Simulation summary

When Ni2W2O9 [Cmc21] is calculated with r²SCAN+U, the shear modulus of elasticity is 39 GPa and the Young's modulus E is 84 GPa.
When NiPdSi [P6̄2m, hexagonal] is calculated with r²SCAN, the shear modulus of elasticity is 71 GPa and the Young's modulus E is 191 GPa.
We ran PBEsol on ScCoPdSn [P4/nmm, tetragonal] and found that its shear modulus of elasticity is 54 GPa and its Young's modulus E is 145 GPa.
We ran r²SCAN on V₂Mn₃Ge [P6₃/mmc, hexagonal] and found that its shear modulus of elasticity is 62 GPa and its Young's modulus E is 142 GPa.